Simulation summary

compound  space group  system  functional  remark  result
Pt₂Co₇Fe₅  C2/m  neutral Fe on the Co site (Fe_Co) (next to 6 Co, 7 Fe and 1 Pt), 28 atoms/cell  PBEsol  doubtful: it relaxed to a cell whose proportions differ from the given one's by over 8%  density of states within about 0.4 eV of the Fermi energy 0.892 states/eV per atom; spin polarization near the Fermi level -44.85 %; M_tot per cell 52.38 Bohr magnetons; largest atomic spin magnetic moment 2.753 Bohr magnetons
CuSr₂  -  (110) surface slab, ~8 Å thick  EV93  -  density of states within about 0.2 eV of the Fermi energy 1.026 states/eV per atom